DFT results

At the SCAN level, cotunnite (PbCl2) (remark: doubtful) shows a mean electron effective mass of 0.86 electron masses.
According to DFT-PBE, CaF2 in Fm-3m (+1% biaxial strain in the (111) plane) has a mean electron effective mass of 0.56 electron masses.